Calculations on MgZnO₂(Pmc21):Nb_Zn 12.5%, 2.6×10²¹ cm⁻³ (ordered alloy, periodic neutral dopants, undoped r2SCAN lattice, site symmetry m, no SOC) with r²SCAN (remark: not checked against measurements; the host is distorted throughout the cell; another form is close in energy, and other methods may prefer it) yield a computed average energy of the spin-majority Nb d gap state, referenced to the valence-band maximum of 3.30 eV, a computed onset of the majority-spin Nb d-derived gap states above the VBM of 3.27 eV, a computed top of the majority-spin Nb d level in the gap above the valence band edge of 3.33 eV, an electron filling of the spin-majority Nb d-derived gap level of 100 % and a niobium share of the majority-spin Nb d band in the band gap of 80 %.